Computed values

InGa4Sb5 (indium gallium antimonide) (R3m) (at 1.5 GPa) was studied in PET-OMAD-S (machine-learned potential) (remark: without LO-TO splitting), where its highest Γ-point phonon frequency equals 221 1/cm.